Relaxed structures from a DFT study of the aqueous cleavage of the Si-N bond of Si(OSiH3)2(NH2)-NHSiH3 (a cluster model of silicon oxynitride) by water (helped by NH3); 3 further explicit waters

They can include metastable forms and fragments. Learned potentials proposed many of the starting structures.

The reactants' complex (23 H, 3 N, 6 O and 4 Si atoms, singlet), relaxed in B3LYP-D4 in a continuum of water:
36
pbc="F F F"
N 0.081 -2.48 0.366
Si -0.636 -1.066 -0.295
O 0.563 -0.323 -1.117
Si 1.104 0.189 -2.581
O -1.869 -1.342 -1.338
Si -2.735 -2.403 -2.245
N -1.305 -0.09 0.925
Si -2.977 0.288 1.17
O 2.024 2.407 1.129
N -0.238 2.913 -0.244
O 0.799 0.688 2.98
O 3.661 0.295 0.538
O 2.217 -1.549 2.055
H 0.591 -3.092 -0.273
H -0.5 -3.05 0.982
H 0.881 -0.861 -3.605
H 2.554 0.468 -2.457
H 0.394 1.426 -2.987
H -2.366 -2.245 -3.672
H -2.452 -3.794 -1.812
H -4.176 -2.108 -2.069
H -0.665 0.199 1.679
H -3.084 1.029 2.451
H -3.827 -0.929 1.244
H -3.521 1.138 0.079
H 1.21 2.66 0.573
H 2.45 3.24 1.38
H -0.769 2.048 -0.115
H -0.798 3.671 0.152
H -0.175 3.083 -1.249
H 1.233 1.363 2.412
H 1.288 -0.139 2.763
H 3.696 0.163 -0.421
H 3.086 1.09 0.669
H 1.501 -1.908 1.475
H 2.759 -0.979 1.461

The products' complex (23 H, 3 N, 6 O and 4 Si atoms, singlet), relaxed in B3LYP-D4 in a continuum of water:
36
pbc="F F F"
N 0.481 -0.063 1.921
Si -0.212 -0.321 0.094
O -0.861 -0.438 -1.505
Si -0.718 -0.792 -3.078
O -1.699 0.104 0.735
Si -3.146 0.369 -0.002
N -0.281 2.763 2.688
Si -0.368 3.789 1.287
O 3.532 0.629 0.432
N -0.194 -3.851 -1.604
O 0.899 0.888 -0.311
O 3.042 -2.152 0.745
O 0.308 -1.893 0.221
H 1.486 -0.238 2.002
H 0.3 0.909 2.236
H 0.641 -1.297 -3.417
H -1.71 -1.824 -3.48
H -0.968 0.424 -3.899
H -3.081 1.445 -1.019
H -4.083 0.8 1.068
H -3.692 -0.862 -0.625
H -1.172 2.531 3.132
H -1.294 3.173 0.311
H 0.995 3.908 0.717
H -0.861 5.169 1.568
H 0.005 -4.724 -1.109
H 2.61 0.795 0.119
H 0.4 -3.847 -2.436
H 0.09 -2.546 -0.516
H -1.159 -3.919 -1.935
H 0.827 1.21 -1.22
H 0.375 3.049 3.417
H 3.318 -1.216 0.645
H 2.075 -2.125 0.563
H 4.096 0.842 -0.326
H 0.018 -0.69 2.582

An intermediate (23 H, 3 N, 6 O and 4 Si atoms, singlet), relaxed in B3LYP-D4 in a continuum of water:
36
pbc="F F F"
N -1.596 1.258 -0.926
Si 0.076 0.102 -0.977
O 0.806 1.368 -0.126
Si 2.409 1.564 0.231
O 1.555 -0.807 -1.068
Si 2.143 -2.281 -0.707
N -0.039 0.152 -2.704
Si 1.141 -0.486 -3.794
O -1.439 0.523 3.658
N -3.128 -0.74 1.119
O 0.242 -1.312 2.549
O -0.69 -1.02 -0.014
O -0.96 2.541 1.806
H -2.424 0.79 -1.306
H -1.463 2.114 -1.471
H 3.25 1.612 -0.987
H 2.912 0.516 1.15
H 2.507 2.872 0.925
H 3.425 -2.467 -1.435
H 1.216 -3.373 -1.107
H 2.415 -2.422 0.748
H -0.817 0.632 -3.151
H 2.483 0.137 -3.671
H 1.32 -1.958 -3.699
H 0.641 -0.195 -5.167
H -1.148 0.738 4.557
H -1.828 1.565 0.026
H -2.966 -0.253 2.004
H -3.507 -1.66 1.355
H -3.873 -0.235 0.633
H -0.797 -0.158 3.33
H 1.167 -1.024 2.574
H -0.022 -1.24 1.598
H -1.633 -0.877 0.327
H -1.116 1.847 2.488
H -0.262 2.175 1.229

An intermediate (23 H, 3 N, 6 O and 4 Si atoms, singlet), relaxed in B3LYP-D4 in a continuum of water:
36
pbc="F F F"
N -1.011 -0.004 -1.584
Si 0.515 -0.088 -0.718
O 1.922 0.17 -1.634
Si 3.33 -0.632 -1.834
O 0.418 1.702 -0.409
Si 1.485 2.833 -0.918
N 0.672 -0.333 1
Si 0.799 0.86 2.23
O -3.06 0.279 0.284
N -1.298 -3.306 0.387
O -2.609 -1.566 2.184
O 0.598 -1.877 -0.933
O -1.951 2.854 0.327
H -1.229 0.879 -2.041
H -1.246 -0.777 -2.204
H 4.319 0.315 -2.407
H 3.187 -1.777 -2.772
H 3.858 -1.148 -0.544
H 1.043 4.133 -0.341
H 1.499 2.993 -2.397
H 2.878 2.605 -0.458
H 0.788 -1.293 1.315
H 1.042 0.124 3.505
H -0.425 1.676 2.439
H 1.933 1.808 2.065
H -2.351 0.065 -0.39
H -2.855 1.219 0.483
H -2.001 -3.659 -0.271
H -0.868 -4.104 0.865
H -1.765 -2.686 1.091
H -2 -1.216 2.852
H -2.769 -0.812 1.552
H -0.552 -2.761 -0.145
H 0.58 -2.16 -1.858
H -1.088 2.432 0.083
H -1.79 3.253 1.195

An intermediate (23 H, 3 N, 6 O and 4 Si atoms, singlet), relaxed in B3LYP-D4 in a continuum of water:
36
pbc="F F F"
N -0.966 1.944 1.203
Si 0.225 0.392 0.542
O 1.357 -0.922 0.199
Si 1.389 -2.156 -0.858
O -0.316 -0.368 1.963
Si 0.405 -1.585 2.811
N 1.562 1.502 0.611
Si 3.187 1.084 0.213
O -2.729 1.803 -1.536
N 0.383 0.843 -3.032
O -0.716 0.24 -0.775
O -3.128 -0.83 1.767
O -2.572 -1.623 -0.862
H -0.989 2.729 0.547
H -0.675 2.314 2.111
H 0.161 -2.993 -0.798
H 2.551 -3.025 -0.534
H 1.549 -1.696 -2.265
H 0.341 -2.891 2.109
H 1.815 -1.271 3.142
H -0.359 -1.713 4.078
H 1.405 2.481 0.839
H 3.367 0.564 -1.169
H 3.838 0.127 1.145
H 3.97 2.353 0.292
H -3.436 1.708 -0.882
H -1.986 1.226 -1.194
H 1.402 0.9 -2.931
H -0.084 0.563 -2.058
H 0.168 0.143 -3.749
H -1.818 -0.955 -0.855
H -1.932 1.628 1.31
H -3.064 -1.173 0.847
H -2.198 -0.608 1.971
H -2.138 -2.489 -0.852
H 0.033 1.753 -3.346

An intermediate (23 H, 3 N, 6 O and 4 Si atoms, singlet), relaxed in B3LYP-D4 in a continuum of water:
36
pbc="F F F"
N 1.913 -0.081 1.799
Si 0.777 -0.129 0.157
O 0.169 -1.587 0.679
Si -0.795 -2.411 1.708
O 2.179 -0.267 -0.712
Si 3.088 0.063 -2.025
N -0.322 -0.371 -1.491
Si -0.286 -1.965 -2.294
O -1.904 1.264 2.236
N -3.011 -0.011 -0.515
O -1.07 2.912 -1.2
O 1.447 3.245 1.671
O 0.113 1.283 0.504
H 2.51 -0.907 1.896
H 1.355 -0.01 2.655
H -0.659 -1.874 3.087
H -2.216 -2.314 1.295
H -0.382 -3.834 1.695
H 4.11 -1 -2.178
H 2.243 0.102 -3.248
H 3.762 1.376 -1.869
H -1.812 2.422 -1.581
H -1.275 -2.832 -1.622
H -0.656 -1.787 -3.718
H 1.069 -2.545 -2.205
H -3.607 0.662 -1.001
H -0.118 0.389 -2.148
H -3.538 -0.884 -0.457
H -1.319 -0.195 -1.175
H -2.888 0.332 0.442
H -0.635 2.262 -0.569
H -1.124 1.266 1.608
H 1.002 3.396 2.517
H 0.938 2.492 1.246
H -1.586 0.8 3.023
H 2.531 0.735 1.792

An intermediate (23 H, 3 N, 6 O and 4 Si atoms, singlet), relaxed in B3LYP-D4 in a continuum of water:
36
pbc="F F F"
N 1.379 1.295 0.701
Si -0.019 0.286 0.426
O 0.333 -0.758 1.799
Si 0.777 -2.338 1.789
O 0.201 -0.96 -0.661
Si 0.358 -1.655 -2.121
N -1.623 0.604 0.991
Si -2.411 -0.161 2.32
O 1.059 0.497 4.156
N -2.623 0.871 -2.371
O -0.422 1.486 -1.065
O 1.626 1.796 -2.789
O 3.387 0.583 -1.086
H 1.32 2.271 0.414
H 1.782 1.246 1.634
H 2.065 -2.554 1.082
H -0.249 -3.223 1.185
H 0.957 -2.745 3.207
H -0.325 -2.973 -2.102
H 1.795 -1.868 -2.432
H -0.239 -0.826 -3.198
H -2.181 1.297 0.497
H -1.838 0.175 3.65
H -3.819 0.325 2.316
H -2.448 -1.642 2.216
H 0.233 0.724 4.609
H 0.764 0.059 3.324
H -2.91 -0.089 -2.167
H -3.407 1.475 -2.113
H -2.517 0.938 -3.386
H 0.309 1.608 -1.732
H -1.283 1.248 -1.601
H 2.347 1.317 -2.307
H 1.51 1.316 -3.624
H 2.697 0.756 -0.379
H 3.414 -0.381 -1.184
